formula  symmetry  system  functional  remark  result
AlN  -  Al(N) center, net spin 2 μB at charge +2 and 3 μB at charge +1  HSE  such values missed their lab check  relaxation energy (charge +2, from the geometry of charge +1) 1.07 eV; Huang Rhys factor (charge +2, from the geometry of charge +1) 28; effective phonon energy (charge +2, along the +2/+1 configuration coordinate) 33 meV; relaxation energy (charge +1, from the geometry of charge +2) 1.34 eV; Huang Rhys factor (charge +1, from the geometry of charge +2) 41; effective phonon energy (charge +1, along the +2/+1 configuration coordinate) 29 meV
anatase TiO2  I41/amd  Ge(Ti) center, net spin 1 μB at charge +1 and 0 μB at charge 0  DD-r²SCAN  from an extrapolated curve; such values missed their lab check  relaxation energy (charge +1, from the geometry of charge 0) 1.12 eV; Huang Rhys factor (charge +1, from the geometry of charge 0) 25